First-principles data

A B_{C}-Ga_{Si} pair in 4H-carborundum (P63mc, #186) (4H polytype, charge -1, spin 1/2, on the hexagonal site of Si and the quasi-cubic site of C, about Cs symmetry, nucleus: Si with 3 C at 1.89 to 1.90 Å and 1 B at 1.91 Å, 1.91 Å from the atom with the most spin) was studied in r2SCAN on HSE06 geometries (remark: the isotropic part lacks core polarization), where its A_iso(²⁹Si) equals 20.0 MHz and its ²⁹Si anisotropic hyperfine parameter b (with A∥ = a + 2b) equals 0.78 MHz.
A N_{Si}-Se_{Si} pair in c-elemental silicon (charge 0, spin 1/2, about C3v symmetry, nucleus: Si with 4 Si at 2.35 to 2.37 Å, 3.75 Å from the atom with the most spin, mean of 6 alike) was studied in PBEsol on HSE06 geometries (remark: the cell is far too small for this state; sensitive to the k-mesh; the isotropic part lacks core polarization), where its A_iso(²⁹Si) equals -12.1 MHz and its ²⁹Si anisotropic hyperfine parameter b (with A∥ = a + 2b) equals -0.51 MHz.